First-principles data

Calculations on zirconium replacing titanium in titanium tungsten silicide Ti2WSi6 (C222) (sublattice concentration 1/8) with r2SCAN yield a density of states within about 0.4 eV of the Fermi level of 0.275 states/eV per atom.

With PBE, we obtain for the (001) surface of B20 MnSi (P213) (4.5 Å film) a mean distance to the nearest neighbour of 2.359 Å, a distance between the film's outermost nuclei of 3.051 Å and a shortest distance between two atoms of 2.331 Å.

Calculations on NiPdGeSi (Pm) with PET-OMat-S (machine-learned potential) yield a volume of 14.4 Å³/atom.

With CHGNet 0.3.0 (machine-learned potential), we obtain for the titanium vanadium molybdenum oxide TiV2MoO8 (P-1) a volume of 10.9 Å³/atom.

With LAK, we obtain for the (1 0 0) facet of GeSi5 (Imm2) (slab thickness 7.8 Å, H-passivated) (remark: doubtful: it includes the strain energy of another functional's geometry) a surface energy relative to the bulk and H2 molecules of 0.068 J/m².

With PBE, we obtain for hafnium replacing titanium in rock-salt titanium monocarbide (sublattice concentration 1/16) (remark: doubtful: it includes the strain energy of another functional's geometry) a substitution energy of 0.15 eV.

In the lab, undoped AlN (wurtzite, P63mc) shows a band gap of 6.2 eV (300 K, direct). Calculations on neutral antisite aluminum on the nitrogen sublattice in 2H-aluminium nitride (36-site supercell) with PBE yield a theoretical widest gap near the Fermi level of 1.714 eV and a theoretical gap between filled and empty levels of 0.124 eV.

With PBE, we obtain for the (11-20) facet of zirconium tungsten carbide ZrWC (P3m1) (d_slab = 6.3 Å) a work function of 3.25 eV.

With r2SCAN+D3(BJ), we obtain for a 2D sheet of Hf3SSe5 (Cm) (number of layers: 1) a mean distance to the nearest neighbour of 2.624 Å, a height between the outermost atoms of 3.161 Å, a lattice constant a of 3.743 Å and a lattice constant b of 19.41 Å.

With PBE, we obtain for the neutral oxygen vacancy (next to 2 Ge and 1 Sn) in SnGeO4 (Pnc2) (24-atom host supercell, chemical potentials taken from the elemental phases) (remark: doubtful: it includes the strain energy of another functional's geometry) a formation energy of 3.46 eV.

Calculations on the neutral oxygen vacancy (next to 2 Mg and 2 Zr) in magnesium zirconium oxide Mg2ZrO4 (Imma) (28-atom host supercell, chemical potentials taken from the elemental phases) with LDA (remark: doubtful: it includes the strain energy of another functional's geometry) yield a formation energy of 7.23 eV.

Calculations on the (010) surface of TaNbO5 (Cm) (5.8 Å film) with PBE yield an ionization potential of 6.23 eV.